With r2SCAN+rVV10, we obtain for fluorinated TiO2(anatase)(101), 5.2 terminal / 5.2 bridging F per nm², with 1.7 O per nm² replaced by 2 F each (simulation cell with a 1.16 nm² cross-section parallel to the surface) (remark: a rebuilt layer, which a real surface needn't reach; from a provisional projection) a mean ICOHP of the intact back bonds to F, O before the modification (surface Ti bonded to 1 F of the added atoms) of -3.98 eV and a mean ICOHP of the intact back bonds to F, O after the modification (surface Ti bonded to 1 F of the added atoms) of -4.17 eV. With LAK with a full core hole on r2SCAN geometries, we obtain for an O atom (neighbours Ga at 1.94 Å (which has 4 O), Ga at 1.97 Å (5 O), In at 2.04 Å (4 O)) in a-In-Ga-O (cation ratio In:Ga = 1:1) (pristine, quenched model 7, 1 eV broadening, energies calibrated against the measured ZnO peak) (remark: such values missed their lab check; a learned potential made the glass) an onset of the O K-edge absorption (where the cross-section reaches 0.25 Mb) of 530.60 eV, a centroid of the O K-edge absorption (over 528 to 548 eV) of 538.77 eV, a peak energy of the O K-edge absorption (1st of 3 peaks) of 531.1 eV, a peak energy of the O K-edge absorption (2nd of 3 peaks) of 534.6 eV and a peak energy of the O K-edge absorption (3rd of 3 peaks) of 541.1 eV. Calculations on an O atom (bonded to 3 Ga at 1.87 to 1.91 Å) in amorphous multicomponent oxide with In, Ga and Zn cations in a mole ratio of 2:3:1 (quenched sample no. 3, free of defects) with LAK on r2SCAN geometries (remark: such values missed their lab check; a learned potential made the glass) yield a quadrupole coupling C_Q of ¹⁷O of 5.62 MHz. With DD-PBE0 on r2SCAN geometries, we obtain for zinc interstitial in amorphous HfO2 (total charge +2, E_F halfway between the band edges, sample mean over cells with the metal at each cell's lowest-energy site) (remark: not checked against measurements; a learned potential made the glass; the glass settled further in some cells) a solution energy (against a free Zn atom) of -1.73 eV. Calculations on Ag on Hf's site in monoclinic HfO2 [P21/c] (charge -2, spin 1/2, about C1 symmetry) with HSE06 yield a net spin on all the Ag atoms of 0.53 electrons, a net spin on all the Hf atoms of 0.01 electrons and a net spin on all the O atoms of 0.46 electrons. With r2SCAN on r2SCAN+rVV10 geometries, we obtain for the reaction Nb-O + HBr → Nb-Br + H-O of one molecule with one Nb-O bond in amorphous Nb2O5 (at one 1.94 Å bond picked as typical, with the attacked Nb bonded to 7 O, and the leaving O to 2 Nb at an angle of 166° to the bond) (remark: not checked against measurements; a learned potential made the glass; the search is unsure in glasses with a metal) an energy of the molecule beside the bond before it reacts (relative to the free gas and the empty glass) of 1.34 eV. With r²SCAN, we obtain for Si solute at the Σ5(210)[001] STGB in fcc Ir (Γ = 1/0.83 atoms/nm²) (remark: not checked against measurements; the fracture surfaces are metastable) a free-surface segregation energy from a substitutional site in bulk Ir (negative if bound) (solute at its most stable site on either fracture surface) of -1.97 eV. Calculations on Si on Hf's site next to a vacancy of O in HfZrO4 [Pc] (polar orthorhombic phase, Hf and Zr in alternate (001) planes, charge +1, spin 1/2, on the O site with 2 Hf and 2 Zr at a mean 2.19 Å, about C1 symmetry, nucleus: Si with 5 O at 1.72 to 1.87 Å, part of the defect, 3.79 Å from the atom with the most spin) with PBEsol on HSE06 geometries (remark: this charge is never the stable one; the isotropic part lacks core polarization) yield an isotropic ²⁹Si hyperfine coupling a of -6.86 MHz and an axial ²⁹Si hyperfine coupling b (A∥ = a + 2b) of -0.37 MHz. With PBE0-D3(BJ)/SMD//B3LYP-D4, we obtain for the cleavage of the Si-N bond in Si(OH)3-NHSi(OH)3 (Si3N4 cluster model) by aqueous F⁻ in the presence of NH4⁺ (associative route in 1 M pre-associated etchant with 3 extra explicit solvent waters) (remark: this method missed its lab check) a Gibbs energy of the reactant complex relative to the separated reactants (25 °C) of -4.0 kJ/mol, a Gibbs energy of the first transition state relative to the separated reactants (Si-F forms, 25 °C) of 35.1 kJ/mol, a Gibbs energy of the first intermediate relative to the separated reactants (adduct, 25 °C) of 18.9 kJ/mol, a Gibbs energy of the second transition state relative to the separated reactants (H transfer, 25 °C) of 29.9 kJ/mol, a Gibbs energy of the second intermediate relative to the separated reactants (adduct, 25 °C) of -0.4 kJ/mol and a Gibbs energy of the third transition state relative to the separated reactants (Si-N breaks, 25 °C) of 18.9 kJ/mol. With TASK, we obtain for a regular As–As bond with 2 extra H near the interface of As-terminated GaAs(001) capped by Al2O3 (at a depth of 1.0 Å in GaAs, measured from interface 1 between its upper As-terminated (001) face and Al2O3) (remark: one site in one model; shallow levels aren't counted) a stable charge across the gap of GaAs of 0.00 e. Calculations on SiHCl2 on the Si-terminated tetragonal WSi2(112) surface at an initial O coverage of 14.5 atoms/nm² (1.24 nm² of surface per periodic cell) with RPBE//rev-vdW-DF2 (remark: the same calculation in rev-vdW-DF2 missed its lab check on clean surfaces; the surface itself rearranges; the layer rearranges into a higher form than its reference, and a lower one may exist; an adsorbed state may be short-lived; the layer has a lower arrangement that the search missed; may include a further rebuilding of the surface) yield a formation energy (against HCl(g), SiH4(g) and H2(g)) of 0.22 eV and a change in adsorption energy from the clean surface (positive if weaker) of 2.17 eV. With HSE06 on r2SCAN geometries, we obtain for V-substituted SiGe (F-43m, 3.12% V occupancy on the Ge site, 7.3×10²⁰ cm⁻³) (ordered alloy, neutral dopants in a periodic supercell, undoped r2SCAN lattice parameters, without SOC) (remark: not checked against measurements) an energy of the conduction valley at L relative to the band edge (undoped host) of 0.427 eV and a change on doping in the energy of the conduction valley at L relative to the band edge of 0.014 eV.